DFT results

| Compound | Symmetry | Theory | DOS effective mass m_d* of the conduction band [m_e] | CB effective density of states at 300 K [per cm³] | Energy difference between the first and second conduction bands [eV] | Hole effective mass m_h* [m_e] | Density of states effective mass of holes [m_e] | Effective density of states in the valence band at 300 K [per cm³] |
|---|---|---|---|---|---|---|---|---|
| monoclinic Lu2Br3 | C2/m, #12 | r²SCAN+rVV10 | 2.3 | 8.9e+19 | 0.33 | 4.2 | 6.6 | 4.3e+20 |